Computed values

MgCdZn2O4 (space group R3m), +1% biaxial strain in the (11-20) plane
functional: PBEsol
computed Eg: 0.30 eV

trigonal ordered Ga₀.₈₇₅Al₀.₁₂₅Te₀.₂₅Se₀.₇₅ (space group P3m1), +2% uniaxial deformation along [11̄00]
functional: HSE06+D3(BJ)
computed Eg: 1.39 eV

1T-zirconium ditelluride (space group P3̄m1), uniaxial ε_[112̄0] = +2%, ε⊥ = 0
functional: r2SCAN+D3(BJ)
computed Eg: 0.00 eV

orthorhombic tantalum (space group Cccm)
functional: optB88-vdW
computed Eg: 0.00 eV
expt.: Ta (Im-3m): band gap = 0 eV (a metal, no gap)

monoclinic C₄H₆ (space group C2/m)
functional: DD-PBE0
computed Eg: 7.96 eV

tetragonal Al1 Cu4 Lu5 (space group P4/mmm)
functional: OFR2
computed Eg: 0.00 eV

monoclinic scandium oxide (space group C2/m), under +2.4% shear between [001] and [010]
functional: HSE06
computed Eg: 5.51 eV
expt.: unstrained Sc2O3 (bixbyite, Ia-3): band gap = 6.3 eV

rhombohedral bismuth (space group R3̄m), -1.5% uniaxial deformation along [112̄0]
functional: HSE06
computed Eg: 0.00 eV
expt.: unstrained Bi (R-3m): smallest direct gap = 0.01 eV (0 K, L-point gap of a semimetal, indirect band overlap)

W2HfS5Te (space group P3m1)
functional: vdW-DF-C09
computed Eg: 0.00 eV

orthorhombic In1 O4 W1 (space group Cmmm), uniaxial ε_[010] = +2%, ε⊥ = 0
functional: HSE06
computed Eg: 0.00 eV

monoclinic P2 Pd8 Sb1 (space group C2/m), +1.5% (100) biaxial strain
functional: PBEsol
computed Eg: 0.00 eV

monoclinic Ag1 Al2 Cu3 Ga2 Te8 (space group C2), +0.8% (001) biaxial strain
functional: PBEsol
remark: doubtful: the gap is so narrow that the bands may be crossed or inverted
computed Eg: 0.08 eV

monoclinic B1 Cd1 H5 (space group C2/c), -0.5% (001) biaxial strain
functional: DD-PBE0
computed Eg: 4.29 eV

orthorhombic Pb1 Se1 Sn1 Te1 (space group Pmm2), -1.5% uniaxial deformation along [100]
functional: CAM-B3LYP
remark: doubtful
computed Eg: 2.72 eV

orthorhombic Cu3 W1 (space group Pmmn), in the unit cell of WNi₃
functional: HSE03
computed Eg: 0.00 eV

chalcopyrite magnesium silicon phosphide (space group I4̄2d), uniaxial ε_[110] = -4.5%, ε⊥ = 0
functional: PBEsol
computed Eg: 1.08 eV
expt.: unstrained MgSiP2 (chalcopyrite, I-42d): band gap = 2.03 eV

rhombohedral Ga7 P5 Sb2 (space group R3m), +1.5% (101̄0) biaxial strain
functional: PBEsol
computed Eg: 0.00 eV

monoclinic Ba1 Cd2 Se4 Tl2 (space group C2/m)
functional: HSE06
computed Eg: 2.01 eV

Sb2Ga2SSe5 (space group Cm)
functional: rev-vdW-DF2
computed Eg: 0.00 eV

orthorhombic Au2 Bi1 Cs4 P1 (space group Amm2), in the unit cell of Cs₄Ag₂PBi
functional: HSE06
computed Eg: 1.54 eV

cubic double perovskite strontium aluminum tantalate, +1.5% (110) biaxial strain
functional: HSE06
computed Eg: 4.65 eV

tetragonal silica (space group I4₁/amd), +1% uniaxial deformation along [100]
functional: r2SCAN
computed Eg: 6.47 eV
expt.: unstrained SiO2 (phase not stated): band gap = 8.6 eV

orthorhombic Ca1 O4 Pb3 (space group Cmmm)
functional: HSE06
computed Eg: 0.28 eV

AuCl3 (space group P21/c)
functional: r2SCAN+rVV10
computed Eg: 1.38 eV